r²SCAN+rVV10 predicts that the reaction O-AlMe(OiPr)* + H2O2 → O-Al(OMe)(OiPr)* + H2O (oxidant's insertion; following O-H* + AlMe2(OiPr) → O-AlMe(OiPr)* + CH4; the grafted Al is bonded to one O and one OH of the surface) on hydroxylated α-Al2O3 substrate, (0001) face, bridging OH site density 15.3 nm⁻² (1.37 nm² simulation cell) has a transition-state interatomic distance of the Al–O bond made in the reaction of 1.92 angstrom, a transition-state interatomic distance of the C–O bond made in the reaction of 2.32 angstrom, a transition-state interatomic distance of the H–O bond made in the reaction of 2.03 angstrom, a R(Al-C) in the transition-state geometry, bond broken of 2.15 angstrom, a d(O–O) at the TS (bond cleaved) of 1.77 angstrom and a R(O-H) in the transition-state geometry, bond broken of 0.96 angstrom.